When triclinic Pu2Li6O7 (P-1) is calculated with r2SCAN+U, the magnetic moment per atom is 0.00 μ_B/atom.